DFT results

[r2SCAN] RhPd2Zn5 (I4/mmm): closest Pd–Zn contact distance = 2.61 angstrom, closest Rh–Zn contact distance = 2.69 angstrom, Zn–Zn nearest-neighbor distance = 2.69 angstrom
[r2SCAN+rVV10] Cs6Au3Br2Cl (C2/m): closest Cs–Cl contact distance = 3.49 angstrom, closest Cs–Au contact distance = 3.56 angstrom, closest Cs–Br contact distance = 3.58 angstrom
[r2SCAN+U] ZnFeO(PO4) (Cc): closest P–O contact distance = 1.53 angstrom, closest Zn–O contact distance = 1.85 angstrom, closest Fe–O contact distance = 1.88 angstrom
[r2SCAN+rVV10] selenium(IV) oxide (P212121): closest Se–O contact distance = 1.62 angstrom
[r2SCAN] Ca2Pt3Ge5 (Ibam): closest Pt–Ge contact distance = 2.43 angstrom, closest Ca–Ge contact distance = 3.03 angstrom
[r2SCAN+U] Li3MnRhO6 (C2): closest Mn–O contact distance = 1.90 angstrom, closest Rh–O contact distance = 1.93 angstrom, closest Li–O contact distance = 1.99 angstrom
[r2SCAN] Ca2Ni12Ge7 (P-6): closest Ni–Ge contact distance = 2.27 angstrom, closest Ca–Ge contact distance = 2.98 angstrom
[r2SCAN+U] praseodymium cuprate (Cmce): closest Cu–O contact distance = 1.91 angstrom, closest Pr–O contact distance = 2.33 angstrom
[r2SCAN] Ca2CeNbN4 (P2/m): closest Nb–N contact distance = 2.14 angstrom, closest Ce–N contact distance = 2.36 angstrom, closest Ca–N contact distance = 2.44 angstrom
[r2SCAN+rVV10] C12H9Cl3INO (P-1): closest C–I contact distance = 2.10 angstrom
[r2SCAN] ordered Sr2Ga0.5Al0.5 (P4/mmm): closest Sr–Ga contact distance = 3.36 angstrom, closest Sr–Al contact distance = 3.41 angstrom
[r2SCAN+rVV10] K2Tl2Te2S (C2/m): closest Tl–S contact distance = 2.65 angstrom, closest Tl–Te contact distance = 3.04 angstrom, closest K–S contact distance = 3.16 angstrom
[r2SCAN] Y7Al (Fm-3m): closest Y–Al contact distance = 3.52 angstrom, Y–Y nearest-neighbor distance = 3.52 angstrom
[r2SCAN+rVV10] Ag2PS5 (Cm): closest P–S contact distance = 2.00 angstrom, S–S nearest-neighbor distance = 2.01 angstrom, closest Ag–S contact distance = 2.51 angstrom
[r2SCAN+rVV10] C14H10IN (Cc): closest C–H contact distance = 1.08 angstrom, C–C nearest-neighbor distance = 1.37 angstrom, closest C–N contact distance = 1.39 angstrom, closest C–I contact distance = 2.07 angstrom
[r2SCAN] Ti4RhAu (P4/mmm): closest Ti–Rh contact distance = 2.68 angstrom, Ti–Ti nearest-neighbor distance = 2.79 angstrom, closest Ti–Au contact distance = 2.84 angstrom
[r2SCAN] CaAgIn4 (Cmcm): closest Ag–In contact distance = 2.80 angstrom, In–In nearest-neighbor distance = 3.04 angstrom, closest Ca–In contact distance = 3.20 angstrom
[r2SCAN+rVV10] CH6F6N3P (R-3m): closest H–N contact distance = 1.01 angstrom, closest C–N contact distance = 1.33 angstrom, closest P–F contact distance = 1.62 angstrom
[r2SCAN] ScTiZn2 (P4/mmm): closest Ti–Zn contact distance = 2.74 angstrom, closest Sc–Zn contact distance = 2.87 angstrom
[r2SCAN] Ba2VH6 (Fm-3m): closest V–H contact distance = 1.84 angstrom, closest Ba–H contact distance = 2.87 angstrom
[r2SCAN] La4UN5 (I4): closest U–N contact distance = 2.26 angstrom, closest La–N contact distance = 2.58 angstrom
[r2SCAN+U] Cs2KCeCl6 (Fm-3m): closest Ce–Cl contact distance = 2.74 angstrom, closest K–Cl contact distance = 2.97 angstrom, closest Cs–Cl contact distance = 4.04 angstrom
[r2SCAN] Ti5Mn4Au (P4/mmm): closest Ti–Mn contact distance = 2.53 angstrom, closest Ti–Au contact distance = 2.84 angstrom
[r2SCAN+rVV10] NaBaSeF (P4/nmm): closest Ba–F contact distance = 2.64 angstrom, closest Na–Se contact distance = 2.86 angstrom